{"formula": "Ba3OSe2", "sg": "P-3m1", "xc": "r2SCAN", "remark": "without LO-TO splitting", "highest Γ-point phonon frequency [1/cm]": 266}
{"formula": "MnPtCl6", "sg": "R-3", "xc": "PBEsol+DMFT", "computed bandgap energy [eV]": 2.03}
{"formula": "CsPbSb", "sg": "P3m1", "xc": "PBEsol", "maximum phonon frequency at Γ (simulation cell) [1/cm]": 133.8}
{"formula": "TiCuAl6", "sg": "Fm-3m", "xc": "r2SCAN", "volume [Å³/atom]": 15.1}